DFT results

reaction Hf(CH3O)(MeCp)2(CH3)(NH)* + H* → Hf(CH3O)(MeCp)2(NH)* + CH4* on Hf/N-terminated HfN(100) by RPBE//rev-vdW-DF2 (remark: this method puts whole depositions too far uphill) -> surface reaction energy ΔE, each adsorbate in its own cell -0.21 eV
amorphous In-Ga-Zn oxide (In:Ga:Zn = 1:2:1), O atom (bonded to 2 In and 2 Zn; 3.00 Å from the defect) at interstitial H (charge +1; as a hydroxyl; nearest metals Ga at 2.5 Å, Zn at 2.5 Å, Zn at 2.6 Å, In at 2.8 Å and Ga at 3.0 Å) by LAK on r2SCAN geometries (remark: such values missed their lab check; a learned potential made the glass; the sign means little, as η is near 1) -> C_Q (e²qQ/h) of ¹⁷O 2.24 MHz